Calculated properties

Crystal; Space group; System; Method; Remark; Result
Ta₄Ru; #87; -; rev-vdW-DF2; -; density of states N(E) averaged over approximately E_F ± 0.2 eV 0.639 states/eV per atom
CoPtPdNi; #119; -; PET-OMat-S (machine-learned potential); -; "elastic constant C44 115.7 GPa; ν_H 0.286; longitudinal wave velocity of the polycrystalline aggregate 4.693 km s⁻¹; polycrystalline transverse sound velocity 2.569 km s⁻¹; elastic Debye temperature θ_D 360.3 K"
Sc₄IrNi₂Cu; #166; iron-on-nickel substitution, Fe doping level: 12.5%; PBEsol; -; density of states N(E) averaged over approximately E_F ± 0.4 eV 0.604 states/eV per atom
Sr₂Mg₃Ag₂; #12; zinc-on-magnesium substitution (next to 4 Ag and 2 Mg), 1/12 substitution; PET-OMat-S (machine-learned potential); -; substitutional energy 0.1 eV
InAlBP₃(11-20); #156; film thickness 9.3 Å; r²SCAN; -; electron affinity χ 4.4 eV
chalcopyrite cadmium silicon phosphide(110); -; film thickness 18.0 Å; r2SCAN+D4; doubtful: it includes the strain energy of another functional's geometry; E_surf 0.9 J/m2
Ba₂TiRuO₆; #123; neutral oxygen self-interstitial, relative to the pure elements, supercell of 30 atoms; r2SCAN+D3(BJ)-ATM; -; E_f 2.2 eV
Pt₂Cu; -; (001) surface slab, t ≈ 11 Å, outermost Pt atoms replaced with Pd; HSE06; -; calculated band-gap energy 0.0 eV